PBEsol on HSE06 geometries run on Ge, Bi_Ge–S_Ge pair, at the measured lattice, charge 0, spin 1/2, about Cs symmetry, nucleus: S with 3 Ge at 2.31 to 2.67 Å, part of the defect, 2.67 Å from the atom with the most spin (remark: this charge is never the stable one; sensitive to the k-mesh) finished: ³³S NQCC = 20.1 MHz, atomic spin population (Voronoi partitioning) = 0.116 electrons
PBEsol on HSE06 geometries run on monoclinic HfO2 (P21/c), S on O's site next to a vacancy of Hf, charge -1, spin 1/2, on the O site with 3 Hf at a mean 2.08 Å, about C1 symmetry, nucleus: S with 1 O at 1.61 Å and 2 Hf at 2.77 to 3.30 Å, part of the defect and with the most spin (remark: this charge is never the stable one) finished: ³³S NQCC = 43.3 MHz, atomic spin population (Voronoi partitioning) = 0.565 electrons
HSE06 run on 4H-SiC, S_Si center, 4H polytype, charge -1, spin 1/2, on the quasi-cubic site of Si, about Cs symmetry, nucleus: S with 3 C at 1.87 to 1.92 Å, part of the defect, 1.91 Å from the atom with the most spin finished: ³³S NQCC = 48.1 MHz, electric field gradient asymmetry parameter = 0.02, atomic spin population (Voronoi partitioning) = 0.139 electrons, spin-up minus spin-down s occupation in the atom's PAW sphere = 0.123 electrons, p-projected spin magnetization within the atom's PAW sphere = -0.006 electrons, d-orbital spin population in the atom's PAW sphere = 0.022 electrons
HSE06 run on beta-Ga2O3 (C2/m), S on O's site next to a vacancy of Ga, charge 0, spin 1/2, on the Ga site with 4 O at a mean 1.84 Å and the O site with 3 Ga at a mean 1.87 Å, about C1 symmetry, nucleus: S with 1 O at 1.60 Å and 1 Ga at 2.30 Å, part of the defect and with the most spin (remark: a lower, rearranged state exists; the sign means little, as η is near 1) finished: ³³S NQCC = -34.8 MHz, electric field gradient asymmetry parameter = 0.98